Calculated properties

| crystal | symmetry | case | functional | defect formation energy [eV] |
|---|---|---|---|---|
| Zn₃GaAlN₄ | Cc, no. 9 | neutral Zn_{Ga} center, 36-site supercell, all Δμ = 0 relative to the elemental phases | DFT (r2SCAN) | 1.99 |
| CdZn₅S₃Se₃ | R3, no. 146 | neutral V_{S} center (site 2 of 3), 24-site supercell, all Δμ = 0 relative to the elemental phases | DFT (PBEsol) | 3.71 |
| AuCu₂Zn | P4/mmm, no. 123 | neutral Au_{Cu} center, 32-site supercell, all Δμ = 0 relative to the elemental phases | DFT (r2SCAN) | 0.09 |
| LaPd₄ZnAl₂ | R3̄m, no. 166 | neutral Zn_{Al} center, 32-site supercell, all Δμ = 0 relative to the elemental phases | DFT (r2SCAN) | 0.74 |
| SrBeAsH | P3m1, no. 156 | neutral Hᵢ center, 36-site supercell, all Δμ = 0 relative to the elemental phases | DFT (PBEsol) | 1.34 |
| Y₂Pt₃AuGa₄ | P4̄m2, no. 115 | neutral V_{Pt} center (5-fold site), 30-site supercell, all Δμ = 0 relative to the elemental phases | SevenNet-l3i5 (machine-learned potential) | 1.98 |
| Pt5SnSb | P4/mmm | neutral Sb vacancy, 28-atom cell, from the pure elements | MACE-MPA-0 (machine-learned potential) | 3.30 |
| Sr₂Zn₃Ga₅ | P4̄m2, no. 115 | neutral V_{Zn} center (4-fold site), 30-site supercell, all Δμ = 0 relative to the elemental phases | DFT (PBEsol) | 1.04 |